When B1 CdS is calculated with PET-OMAD-S (machine-learned potential), the Debye temperature (elastic) is 298.8 K. In the lab, CdS (P63mc) shows a Debye temperature of 219 K.
When TiTaB2 [P4/mmm] (on the lattice of TiTaC2) is calculated with PBEsol, the Debye temperature (elastic) is 628.0 K.
We ran PBEsol on fcc Cu and found that its Debye temperature (elastic) is 377.8 K. Experimentally, Cu (Fm-3m) has a Debye temperature of 315 K (3-layer polytype, calorimetric, fitted where Cm = half of 3R).
When SrPbTe₂ [No. 123] is calculated with PBEsol, the Debye temperature (elastic) is 182.5 K.
When InBP₂ [No. 156] is calculated with PBEsol, the Debye temperature (elastic) is 397.7 K.